We ran r2SCAN+U on FeAsO4 [Pnma] and found that its density is 4.33 g/cm³ and its energy above competing phases is 19 meV/atom. Experiment gives FeAsO4 (monoclinic, P21/c) a density of 4.32 g/cm³ (single crystal, specific gravity).
We ran r2SCAN+U+rVV10 on MnTa2F12 [R-3] and found that its density is 5.30 g/cm³ and its energy above competing phases is -39 meV/atom.
We ran r2SCAN on the (221) facet of Os₂TaAl [Fm3̄m, No. 225] and found that its surface energy is 3.53 J/m².
When CoNi₃Pt₂ [C2/m, No. 12] is calculated with r2SCAN, the energy of formation is -0.07 eV per atom.
We ran r2SCAN+rVV10 on SrIrAl [P4/nmm] and found that its density is 6.97 g/cm³, its energy above competing phases is 66 meV/atom, its cohesive energy is 5.04 eV/atom and its states at Fermi level is 0.25 per eV per atom.
We ran r2SCAN+rVV10 on ordered Hg₀.₂₅Zn₀.₇₅S [P6₃mc, No. 186] and found that its shear modulus is 27 GPa and its Young's modulus is 73 GPa.
When HgF₂·H₂O [P2₁/c, No. 14] is calculated with r2SCAN+rVV10, the density is 7.00 g/cm³ and the cohesive energy is 3.01 eV/atom.
We ran r2SCAN on HfFe₂Be₃ [P6/mmm, No. 191] and found that its shear modulus is 83 GPa and its Young's modulus is 208 GPa.